{"compound": "Mn at the coincidence interface of Ir(111) with O-terminated α-quartz SiO2(0001)", "system": "one solute atom per 0.83 nm², matched at 13:4 surface cells, rotated by 13.9°, SiO2 strained by -0.4% and -0.4%", "method": "RPBE", "remark": "not checked against measurements; an idealized interface, with no sites tried inside the SiO2; the partner has distorted", "solute segregation energy to the lowest-energy site from a substitutional site in bulk Ir (negative if bound) [eV]": -1.22}
{"compound": "Al at the coincidence interface of Ir(111) with TiN(001)", "system": "substituting for Ir 0.9 Å from the interface plane, one solute atom per 1.02 nm², matched at 16:11 surface cells, rotated by 4.3°, TiN strained by 3.6% and 0.3%", "method": "r²SCAN", "remark": "not checked against measurements; an idealized interface, with no sites tried inside the TiN", "energy change on moving the solute from a substitutional site in bulk Ir to the segregation site [eV]": -0.17}
{"compound": "Ag at the fcc Ir Σ5 (310)[001] symmetric tilt GB", "system": "substituting for Ir 2.3 Å from the boundary plane, one solute atom per 0.94 nm²", "method": "r²SCAN", "remark": "this method missed its lab check", "energy change on moving the solute from a substitutional site in bulk Ir to the segregation site [eV]": -0.08}